Computed values

crystal; symmetry; system; functional; remark; specific surface energy [J m-2]; experiment
AuInSb; F-43m; (110) surface, 11.8 Å film; r2SCAN meta-GGA; -; 0.38; -
cubic HfGe; Fm-3m; (001) facet, slab thickness = 16.1 Å; HSE06 hybrid DFT; doubtful: it includes the strain energy of another functional's geometry; 0.99; -
monoclinic Ca3PdCu; P21/m; (010) facet, slab thickness = 6.3 Å; GAM; doubtful: it includes the strain energy of another functional's geometry; 0.77; -
orthorhombic Sc6Rh5Ge; Immm; (001) facet, slab thickness = 20.5 Å; HSE06 hybrid DFT; doubtful: it includes the strain energy of another functional's geometry; 1.66; -
hexagonal Y3NiZn2Al3; P-62m; (10-10) facet, slab thickness = 6.0 Å; BLYP; doubtful: it includes the strain energy of another functional's geometry; 1.15; -
rhombohedral LuCuO2; R-3m; (11-20) facet, slab thickness = 6.8 Å; DFT (PBEsol); -; 1.06; -
tetragonal ScPt2Zn; P4/mmm; (110) facet, slab thickness = 7.0 Å; DFT (PBEsol); -; 1.30; -
monoclinic NiAgSe3; C2/m; (010) facet, slab thickness = 11.6 Å; DFT-LDA; doubtful: it includes the strain energy of another functional's geometry; 0.98; -
Zr2AsN; P4/mmm; (110) surface, 5.0 Å film; DFT (PBEsol); -; 0.14; -
BaPd2InGe; P4/nmm; (100) surface, 6.7 Å film; HSEsol; doubtful: it includes the strain energy of another functional's geometry; 0.82; -
PdNiSn4; P4/mmm; (101) surface, 3.7 Å film; MACE-MPA-0 (machine-learned potential); -; 0.54; -
hexagonal Ti2Si; P63/mmc; (10-10) facet, slab thickness = 15.2 Å; PET-OMAD-S+D3(BJ) (machine-learned potential); -; 3.31; -
CdSn4Te5; I4; (110) surface, 13.9 Å film; HSE06 hybrid DFT; doubtful: it includes the strain energy of another functional's geometry; 0.19; -
tetragonal Zr2TiO6; P42/mnm; (100) facet, slab thickness = 7.1 Å; r2SCAN meta-GGA; -; 1.21; -
orthorhombic CaAg2TeSe4; Imma; (110) facet, slab thickness = 8.5 Å; HSE06 hybrid DFT; doubtful: it includes the strain energy of another functional's geometry; 0.17; -
cubic TiMnIrGe; F-43m; (110) facet, slab thickness = 10.5 Å; PET-OMat-S (machine-learned potential); -; 1.81; -
trigonal BaCaPt2Ga2; P-3m1; (11-20) facet, slab thickness = 4.4 Å; HSE06 hybrid DFT; doubtful: it includes the strain energy of another functional's geometry; 0.70; -
body-centered cubic vanadium; -; (111) facet, slab thickness = 3.4 Å; MEAM (force field); -; 2.56; V (bcc, Im-3m): mean surface energy = 2.5 J/m²
orthorhombic ZrAsS; Immm; (100) facet, slab thickness = 7.2 Å; DFT (PBEsol); -; 1.37; -
tetragonal BaPt4Si4; I4/m; (100) facet, slab thickness = 16.9 Å; MACE-MPA-0 (machine-learned potential); -; 1.17; -
rhombohedral Cs3GaF6; R-3; (11-20) facet, slab thickness = 13.4 Å; HSE06 hybrid DFT; -; 0.22; -
tetragonal Mg5Sc4; I4/mmm; (100) facet, slab thickness = 9.4 Å; r2SCAN meta-GGA; -; 1.11; -
Ta2S3; P21/m; (110) surface, 5.7 Å film; r2SCAN+SOC; doubtful: it includes the strain energy of another functional's geometry; 0.43; -
trigonal LaCu2InO4; P-3m1; (11-20) facet, slab thickness = 5.4 Å; HSE06 hybrid DFT; -; 0.69; -